Calculated properties

| Crystal | Case | Theory | Remark | Result |
|---|---|---|---|---|
| bare Ta(110) | surface Ta atom (bonded to 10 Ta, and to Si of the adsorbate; level with the adsorbate-free surface's top heavy atom) beside the adsorbed product of the step SiH2Cl* → SiH2* + Cl* (earlier: SiH2Cl2 dissociates at its bond to Cl), coverage 0.81 per nm² | PBEsol ΔSCF on r2SCAN+rVV10 geometries | its lab check passed, but had no case like this; the product may have lower forms | Ta 4f7/2 core-level binding energy relative to EF (calibrated against one experimental peak) 21.77 eV; Ta 4f7/2 BE shift from the substrate signal 0.20 eV |
| bare cubic TaN(100), distorted | surface Ta atom (bonded to 5 N, and to Sn of the adsorbate; 0.6 Å below the adsorbate-free surface's top heavy atom) beside reacted SnCl4 (split into Cl2Sn (on Ta) and 2 × Cl (on Ta)), coverage 0.65 per nm² | RPBE ΔSCF on r2SCAN+rVV10 geometries | its lab check passed, but had no case like this; the thin slab distorts; the surface is metastable, as it has a lower form; the slab is probably too thin, so it may be 0.4 eV off; its calibration, in a metal, may not carry over; other products may be lower | Ta 4f7/2 core-level binding energy relative to EF (calibrated against one experimental peak) 23.33 eV |